First-principles data

1. fluorinated rutile SnO2 (110) facet with 9.3 × 10¹⁴ F atoms/cm², reaction Sn* + 4 F* + 4 NH3(g) → Sn vacancy + Sn(NH2)4(g) + 4 HF(g) at a top Sn atom (originally bonded to 5 O and 1 F), cell area 1.29 nm²: rev-vdW-DF2//r2SCAN+rVV10 (remark: r2SCAN+rVV10 missed its lab check on which materials etch; sensitive to the slab's thickness) energy change of the overall reaction per etched atom 6.77 eV
2. fluorinated m-HfO2(-111) with 18.3 F/nm², reaction Hf* + 4 F* + HCOOH(g) → Hf vacancy + HfF3(HCOO)(g) + HF(g) at a top Hf atom (originally bonded to 6 F; already out on the surface, 6.3 Å from its lattice site), rebuilt surface structure, A_cell = 1.31 nm²: RPBE//r2SCAN+rVV10 (remark: r2SCAN+rVV10 missed its lab check on which materials etch; the surface has many rebuilt forms, and lower ones may exist; the surface is metastable, as it has a lower form) energy change of the overall reaction per etched atom 1.31 eV
3. GaF3(01-12) with a single extra GaF3 formula unit, reaction Ga* + 3 F* + 2 PMe3(g) → GaF3(PMe3)2(g) at the added Ga atom (originally bonded to 6 F), cell area 2.01 nm²: rev-vdW-DF2//r2SCAN+rVV10 (remark: not checked against measurements) energy change of the overall reaction per etched atom -0.17 eV
4. bulk PdCl2 in Pnnm, etch reaction PdCl2(s) + CH3OH(g) → PdCl(OCH3)(g) + HCl(g): RPBE//r2SCAN+rVV10 (remark: only r2SCAN+rVV10 has a lab check's verdict) energy change of the overall reaction per etched atom 1.92 eV
5. LaF3 bulk phase in P-3c1, etch reaction LaF3(s) + 2 CH3SH(g) → LaF(SCH3)2(g) + 2 HF(g): rev-vdW-DF2//r2SCAN+rVV10 (remark: only r2SCAN+rVV10 has a lab check's verdict) energy change of the overall reaction per etched atom 5.85 eV
6. (10-14) MnCl2, reaction Mn* + 2 Cl* + 2 SMe2(g) → Mn vacancy + MnCl2(SMe2)2(g) at a top Mn atom (originally bonded to 5 Cl), cell area 1.58 nm²: HSE06-D3(BJ)//r2SCAN+rVV10 (remark: not checked against measurements) energy change of the overall reaction per etched atom 1.18 eV
7. (001) SnF4, reaction Sn* + 4 F* + 3 Hdmae(g) → Sn vacancy + SnF(dmae)3(g) + 3 HF(g) (dmae = 2-dimethylaminoethoxide) at a top Sn atom (originally bonded to 6 F), cell area 1.65 nm²: r2SCAN+rVV10 (remark: this method missed its lab check on which materials etch) energy change of the overall reaction per etched atom 3.75 eV
8. CaF2 bulk phase in Fm-3m, etch reaction CaF2(s) + CH3OH(g) → CaF(OCH3)(g) + HF(g): ωB97M-V//r2SCAN+rVV10 (remark: only r2SCAN+rVV10 has a lab check's verdict) energy change of the overall reaction per etched atom 5.25 eV
9. α-AlF3(01-12) at its fivefold-coordinated site, reaction Al* + 3 F* + 3 H2O(g) → Al vacancy + Al(OH)3(g) + 3 HF(g) at a top Al atom (originally bonded to 5 F), cell area 1.92 nm²: rev-vdW-DF2//r2SCAN+rVV10 (remark: r2SCAN+rVV10 missed its lab check on which materials etch) energy change of the overall reaction per etched atom 6.17 eV
10. β-ZrF4(100), reaction Zr* + 4 F* + 2 Hacnac(g) → Zr vacancy + ZrF2(acnac)2(g) + 2 HF(g) (acnac = 4-iminopent-2-en-2-olate) at a top Zr atom (originally bonded to 6 F), 1.54 nm² cell: r2SCAN+rVV10 (remark: this method missed its lab check on which materials etch) energy change of the overall reaction per etched atom 3.37 eV
11. amorphous HfOF2, reaction Hf* + 4 F* + 4 C2H6(g) → Hf vacancy + Hf(C2H5)4(g) + 4 HF(g) at a top Hf atom (originally bonded to 6 F), 1.39 nm² cell: rev-vdW-DF2//r2SCAN+rVV10 (remark: r2SCAN+rVV10 missed its lab check on which materials etch; one site of one small amorphous model) energy change of the overall reaction per etched atom 12.15 eV
12. (10-14) CoCl2, reaction Co* + 2 Cl* + 2 N2H4(g) → Co vacancy + CoCl2(N2H4)2(g) at a top Co atom (originally bonded to 5 Cl), cell area 1.49 nm²: rev-vdW-DF2//r2SCAN+rVV10 (remark: not checked against measurements; another spin state is close in energy; its electronic state is in doubt) energy change of the overall reaction per etched atom -0.22 eV